Simulation summary

ordered Hf0.5Ti0.5S0.5Se1.5 (#156), -0.75% uniaxial strain along [11-20] / vdW-DF2 / density of states within about 0.2 eV of the Fermi level 0.136 states/eV per atom
alpha-NaS, +1% biaxial strain in the (0001) plane / PBE / hole mass (harmonic mean over directions) 1.085 m_e / energy relative to the unstrained cell 0.577 meV/atom / mean in-plane stress, positive in tension 0.644 GPa
SnTiSe4 (#65) / LDA / volume 24.3 Å³/atom
GaCaGeH (#156), +2% biaxial strain in the (0001) plane, other dimensions held / LDA (remark: without LO-TO splitting) / highest zone-center phonon frequency 1223 cm-1